Computed values

When Mo3Cr6V3Ge4 (P1, triclinic) is calculated with MACE-MPA-0 (machine-learned potential), the V/N is 13.3 Å³ per atom.
When neutral H_i in AuBe12 (I4/mmm, tetragonal) (supercell of 52 atoms) is calculated with r2SCAN+SOC, the N(E) within ~0.4 eV of E_F is 0.211 states/eV per atom.
When Hg_Ga in WMnGa2O8 (Cmmm, orthorhombic) (1 out of 8) is calculated with PBEsol+DMFT, the max. long-lived d moment (PM state) is 2.971 μB and the largest instantaneous d-shell magnetic moment is 3.174 μB.
When Ir3Ru2NiBa3Sb2As4 (P1, triclinic) is calculated with HSE06 (remark: doubtful: it includes the strain energy of another functional's geometry), the formation enthalpy is -0.71 eV atom⁻¹.